Simulation summary

surface-hydroxylated m-HfO2(-111) (2.3 OH_t and 2.3 OH_br per nm²), surface Hf atom (bonded to 6 O, and to Cl of the adsorbate; 1.9 Å below the adsorbate-free surface's top heavy atom; one of 2 alike) beside the adsorbed product of the step O-H* + Si2Cl6 → O-Si(SiCl3)Cl2* + HCl (SiCl3 = trichlorosilyl), coverage 0.76 per nm² by r2SCAN on r2SCAN+rVV10 geometries (remark: the product may have lower forms) → Bader charge of Hf (ground state) 2.63 e
α-cristobalite SiO2(101) with 4.9 Q³ silanols/nm², Hf atom (in Cl2H3HfN2; bonded to 2 N and 2 Cl, and to 2 O of the surface) of the adsorbed product of the step O-HfCl3* + N2H4 → O-HfCl2(NHNH2)* + HCl (earlier: HfCl4 binds at O-H and loses Cl as HCl), coverage 0.61 per nm² by r2SCAN on r2SCAN+rVV10 geometries (remark: the product may have lower forms) → Bader charge of Hf (ground state) 2.48 e, Bader charge of Hf (with the core hole, counting its charge) 2.55 e, adsorbate's gain of Bader electrons with the core hole (which overstates the charge transfer) 0.29
HZO in Pc, pair made of a hafnium vacancy defect and a hydrogen interstitial defect, polar orthorhombic phase, Hf and Zr in alternate (001) planes, charge -1, atom: Hf with 6 O at 2.00 to 2.24 Å, 3.8 Å from the defect by r2SCAN → Bader charge of Hf (ground state) 2.61 e, change in the Bader charge of Hf (from the perfect crystal) -0.05 e
β-Si3N4 (0001) surface without adsorbates, Hf atom (in Cl3Hf; bonded to 3 Cl, and to 3 N of the surface) of the adsorbed product of the step HfCl4 → HfCl3* + Cl*, coverage 0.67 per nm² by r2SCAN on r2SCAN+rVV10 geometries (remark: the surface is metastable, as it has a lower form; the product may have lower forms) → Bader charge of Hf (ground state) 2.38 e